Ba₄In₂Se₂S₅ [P4/mbm]
functional: r2SCAN+rVV10
electrons per atom (filled shells, Ba 5p): 6.0
band centre from the valence band top (filled shells, Ba 5p): -12.11 eV
electrons per atom (filled shells, In 5s): 1.0
band centre from the valence band top (filled shells, In 5s): -6.14 eV
electrons per atom (filled shells, In 5p): 1.7
electrons per atom (filled shells, Se 4p): 4.8

TaV5Cr6 [Cmmm]
functional: DFT-r2SCAN
electrons per atom (filled shells, Ta 5d): 4.1
band centre from the Fermi level (filled shells, Ta 5d): -2.33 eV
electrons per atom (filled shells, V 3d): 3.9
band centre from the Fermi level (filled shells, V 3d): -1.54 eV
electrons per atom (filled shells, Cr 3d): 5.2
band centre from the Fermi level (filled shells, Cr 3d): -1.63 eV

Au₄Bi [Imma]
functional: DFT-r2SCAN
electrons per atom (filled shells, Au 5d): 9.7
band centre from the Fermi level (filled shells, Au 5d): -4.27 eV
electrons per atom (filled shells, Bi 6s): 2.0
band centre from the Fermi level (filled shells, Bi 6s): -11.02 eV
electrons per atom (filled shells, Bi 6p): 3.2
band centre from the Fermi level (filled shells, Bi 6p): -3.93 eV

AgNiF₃ [R3̄]
functional: r2SCAN+U
electrons per atom (filled shells, Ag 4d): 9.9
band centre from the valence band top (filled shells, Ag 4d): -0.94 eV
electrons per atom (filled shells, Ni 3d): 8.1
band centre from the valence band top (filled shells, Ni 3d): -2.52 eV
electrons per atom (filled shells, F 2p): 5.7
band centre from the valence band top (filled shells, F 2p): -4.01 eV

C₂H₁₂GaN₂O₁₁P₃ [Cc]
functional: r2SCAN+rVV10
electrons per atom (filled shells, N 2p): 3.9
band centre from the valence band top (filled shells, N 2p): -6.91 eV
electrons per atom (filled shells, H 1s): 0.5
band centre from the valence band top (filled shells, H 1s): -6.19 eV
electrons per atom (filled shells, Ga 4s): 0.5
band centre from the valence band top (filled shells, Ga 4s): -7.47 eV

Hf₂CuAs [P2₁/m]
functional: DFT-r2SCAN
electrons per atom (filled shells, As 4p): 3.8
band centre from the Fermi level (filled shells, As 4p): -4.53 eV

Fr₂NbIBr₅ [I4mm]
functional: r2SCAN+rVV10
electrons per atom (filled shells, Nb 4d): 3.7
electrons per atom (filled shells, I 5p): 5.4
band centre from the valence band top (filled shells, I 5p): -2.38 eV
electrons per atom (filled shells, Br 4p): 5.4
band centre from the valence band top (filled shells, Br 4p): -3.24 eV

C₂H₈Br₂N₄S₂Se [P2₁/c]
functional: r2SCAN+rVV10
electrons per atom (filled shells, C 2p): 1.9
band centre from the valence band top (filled shells, C 2p): -6.42 eV
electrons per atom (filled shells, H 1s): 0.5
band centre from the valence band top (filled shells, H 1s): -8.03 eV
electrons per atom (filled shells, N 2p): 4.0
band centre from the valence band top (filled shells, N 2p): -6.04 eV

AgH₃F₄ [R3̄c]
functional: DFT-r2SCAN
electrons per atom (filled shells, Ag 4d): 10
band centre from the valence band top (filled shells, Ag 4d): -0.57 eV
electrons per atom (filled shells, H 1s): 0.3
band centre from the valence band top (filled shells, H 1s): -7.84 eV
electrons per atom (filled shells, F 2p): 5.6
band centre from the valence band top (filled shells, F 2p): -4.42 eV

CaAgZn [C2/m]
functional: DFT-r2SCAN
electrons per atom (filled shells, Ag 4d): 9.9
band centre from the Fermi level (filled shells, Ag 4d): -5.10 eV
electrons per atom (filled shells, Zn 3d): 10
band centre from the Fermi level (filled shells, Zn 3d): -7.44 eV

BaO [P63/mmc]
functional: r2SCAN+rVV10
electrons per atom (filled shells, Ba 5p): 6.0
band centre from the valence band top (filled shells, Ba 5p): -10.96 eV
electrons per atom (filled shells, O 2p): 5.4
band centre from the valence band top (filled shells, O 2p): -1.01 eV

Ta₂Nb₃Mo₂ [R3̄m]
functional: DFT-r2SCAN
electrons per atom (filled shells, Ta 5d): 3.9
band centre from the Fermi level (filled shells, Ta 5d): -1.89 eV
electrons per atom (filled shells, Nb 4d): 4.2
band centre from the Fermi level (filled shells, Nb 4d): -1.85 eV
electrons per atom (filled shells, Mo 4d): 5.3
band centre from the Fermi level (filled shells, Mo 4d): -1.92 eV

RbCdMnCl₅ [C2/c]
functional: r2SCAN+U+rVV10
electrons per atom (filled shells, Cl 3p): 5.7
band centre from the valence band top (filled shells, Cl 3p): -1.74 eV

Sc₂AgGe₂ [P4/mbm]
functional: DFT-r2SCAN
electrons per atom (filled shells, Sc 3d): 1.9
band centre from the Fermi level (filled shells, Sc 3d): -1.89 eV
electrons per atom (filled shells, Ag 4d): 9.7
band centre from the Fermi level (filled shells, Ag 4d): -5.27 eV
electrons per atom (filled shells, Ge 4s): 1.4
band centre from the Fermi level (filled shells, Ge 4s): -9.04 eV

Nb₃SeI₄Cl₃ [P3m1]
functional: r2SCAN+rVV10
electrons per atom (filled shells, Cl 3p): 5.2
band centre from the valence band top (filled shells, Cl 3p): -4.71 eV

NiIrZnGa [F4̄3m]
functional: DFT-r2SCAN
electrons per atom (filled shells, Ga 4s): 1.2
band centre from the Fermi level (filled shells, Ga 4s): -8.10 eV
electrons per atom (filled shells, Ga 4p): 2.6
band centre from the Fermi level (filled shells, Ga 4p): -4.78 eV

C11H14Cl2O [P21]
functional: r2SCAN+rVV10
electrons per atom (filled shells, C 2p): 2.8
band centre from the valence band top (filled shells, C 2p): -4.48 eV
electrons per atom (filled shells, H 1s): 0.7
band centre from the valence band top (filled shells, H 1s): -4.95 eV
electrons per atom (filled shells, O 2p): 4.6
band centre from the valence band top (filled shells, O 2p): -2.95 eV

Y₄CoGa₃ [Pmm2]
functional: DFT-r2SCAN
electrons per atom (filled shells, Y 4d): 2.0
band centre from the Fermi level (filled shells, Y 4d): -1.56 eV
electrons per atom (filled shells, Co 3d): 7.8
band centre from the Fermi level (filled shells, Co 3d): -2.03 eV
electrons per atom (filled shells, Ga 4s): 1.1
band centre from the Fermi level (filled shells, Ga 4s): -6.31 eV

BaCaMgIn [F-43m]
functional: DFT-r2SCAN
electrons per atom (filled shells, Ba 5p): 6.0
band centre from the Fermi level (filled shells, Ba 5p): -13.71 eV
electrons per atom (filled shells, In 5s): 1.6
band centre from the Fermi level (filled shells, In 5s): -4.98 eV
electrons per atom (filled shells, In 5p): 3.5
band centre from the Fermi level (filled shells, In 5p): -1.01 eV

CsYCo₂Br₈ [C2/m]
functional: r2SCAN+U+rVV10
electrons per atom (filled shells, Cs 5p): 6.0
band centre from the valence band top (filled shells, Cs 5p): -6.79 eV
electrons per atom (filled shells, Y 4d): 1.6
electrons per atom (filled shells, Co 3d): 7.3
band centre from the valence band top (filled shells, Co 3d): -3.41 eV
electrons per atom (filled shells, Br 4p): 5.5

Ca₂In₃Bi₃ [Pmmm]
functional: r2SCAN+rVV10
electrons per atom (filled shells, In 5s): 1.5
band centre from the Fermi level (filled shells, In 5s): -4.88 eV
electrons per atom (filled shells, In 5p): 2.0
electrons per atom (filled shells, Bi 6s): 1.8
band centre from the Fermi level (filled shells, Bi 6s): -10.89 eV
electrons per atom (filled shells, Bi 6p): 3.5

ScGa₆ [P4/nbm]
functional: DFT-r2SCAN
electrons per atom (filled shells, Sc 3d): 1.8
band centre from the Fermi level (filled shells, Sc 3d): -1.83 eV
electrons per atom (filled shells, Ga 4s): 1.0
band centre from the Fermi level (filled shells, Ga 4s): -6.48 eV
electrons per atom (filled shells, Ga 4p): 2.1
band centre from the Fermi level (filled shells, Ga 4p): -4.00 eV

CuMn₃Cr₈S₁₆ [R3m]
functional: DFT-r2SCAN
electrons per atom (filled shells, S 3p): 4.8
band centre from the Fermi level (filled shells, S 3p): -3.37 eV

LaYRh₂ [P4/mmm]
functional: DFT-r2SCAN
electrons per atom (filled shells, La 5d): 2.1
band centre from the Fermi level (filled shells, La 5d): -2.39 eV
electrons per atom (filled shells, La 4f): 0.2
band centre from the Fermi level (filled shells, La 4f): -1.83 eV
electrons per atom (filled shells, Y 4d): 1.9
band centre from the Fermi level (filled shells, Y 4d): -2.42 eV

Ca2LaIrO6 [P21/c]
functional: DFT-r2SCAN
electrons per atom (filled shells, La 5d): 1.3
band centre from the Fermi level (filled shells, La 5d): -3.94 eV
electrons per atom (filled shells, La 4f): 0.3
band centre from the Fermi level (filled shells, La 4f): -2.80 eV
electrons per atom (filled shells, Ir 5d): 6.3
band centre from the Fermi level (filled shells, Ir 5d): -4.52 eV

Na₂BaMn(PO₄)₂ [P3̄m1]
functional: r2SCAN+U
electrons per atom (filled shells, Ba 5p): 5.9
band centre from the valence band top (filled shells, Ba 5p): -11.03 eV
electrons per atom (filled shells, Mn 3d): 5.2
band centre from the valence band top (filled shells, Mn 3d): -1.79 eV
electrons per atom (filled shells, P 3p): 1.1
band centre from the valence band top (filled shells, P 3p): -5.73 eV

CuAgAu₃ [C2/m]
functional: DFT-r2SCAN
electrons per atom (filled shells, Cu 3d): 9.8
band centre from the Fermi level (filled shells, Cu 3d): -2.32 eV
electrons per atom (filled shells, Ag 4d): 9.9
band centre from the Fermi level (filled shells, Ag 4d): -4.78 eV
electrons per atom (filled shells, Au 5d): 9.8
band centre from the Fermi level (filled shells, Au 5d): -4.39 eV

ScMgZrIn [Pmmm]
functional: DFT-r2SCAN
electrons per atom (filled shells, In 5p): 2.9
band centre from the Fermi level (filled shells, In 5p): -2.23 eV

Rb₂SrCdBi₂ [Pmc2₁]
functional: r2SCAN+rVV10
electrons per atom (filled shells, Bi 6p): 4.7
band centre from the valence band top (filled shells, Bi 6p): -1.35 eV

MnCu₇ [Fm3̄m]
functional: DFT-r2SCAN
electrons per atom (filled shells, Mn 3d): 5.6
band centre from the Fermi level (filled shells, Mn 3d): -3.43 eV
electrons per atom (filled shells, Cu 3d): 9.8
band centre from the Fermi level (filled shells, Cu 3d): -3.11 eV

ThPu₂C₂ [R3̄m]
functional: DFT-r2SCAN
electrons per atom (filled shells, Th 6d): 2.3
electrons per atom (filled shells, Th 5f): 0.5
band centre from the Fermi level (filled shells, Th 5f): -1.93 eV
electrons per atom (filled shells, Pu 6d): 2.1
electrons per atom (filled shells, Pu 5f): 5.2
band centre from the Fermi level (filled shells, Pu 5f): -1.26 eV

LaNiCu2 [R3m]
functional: DFT-r2SCAN
electrons per atom (filled shells, La 5d): 2.4
band centre from the Fermi level (filled shells, La 5d): -2.38 eV
electrons per atom (filled shells, La 4f): 0.2
band centre from the Fermi level (filled shells, La 4f): -2.06 eV
electrons per atom (filled shells, Ni 3d): 8.9
band centre from the Fermi level (filled shells, Ni 3d): -1.69 eV